[r²SCAN ΔSCF on r²SCAN+rVV10 geometries] hydroxyl-covered monoclinic ZrO2(-111) with a bridging OH density of 4.5 × 10¹⁴ cm⁻², surface Zr atom (bonded to 6 O, and to O and C of the adsorbate; 1.3 Å below the adsorbate-free surface's top heavy atom) beside intact adsorbed CO2, areal coverage of 0.75 per square nanometer (remark: its lab check passed, but had no case like this; its calibration, in a metal, may not carry over; a bond of the surface opens; less sure for a transition metal in a compound): Zr 3d5/2 core-level binding energy (CLBE, from the surface's pre-adsorption vacuum level, aligned to one measured peak) = 186.50 eV
[HSE06 ΔSCF on r²SCAN+rVV10 geometries] amorphous Si3N4 with 4.3 F and 4.3 NH per nm², Zr atom (bonded to 4 Cl, and to N of the surface) of intact adsorbed ZrCl4, coverage 0.86 per nm² (remark: its lab check passed, but had no case like this; one small patch, and a learned potential made the glass; the surface is metastable, as it has a lower form; its calibration, in a metal, may not carry over; less sure for a transition metal in a compound): Zr 3d5/2 core-level binding energy (CLBE, from the surface's pre-adsorption vacuum level, aligned to one measured peak) = 187.45 eV
[HSE06 ΔSCF on r²SCAN+rVV10 geometries] p(2×2) asymmetric-dimer reconstruction of clean Ge(100), Zr atom (in C9H17N2Zr; bonded to 2 N and 5 C, and to Ge of the surface) of the adsorbed product of the step ZrCp(NMe2)3 → Zr(C5H5)(NMe2)2* + NMe2*, areal coverage of 0.78 per square nanometer (remark: its lab check passed, but had no case like this; its calibration, in a metal, may not carry over; the product may have lower forms; less sure, as electrons probably drifted into a level that the hole pulls down; less sure for a transition metal in a compound): Zr 3d5/2 core-level binding energy (CLBE, from the surface's pre-adsorption vacuum level, aligned to one measured peak) = 185.40 eV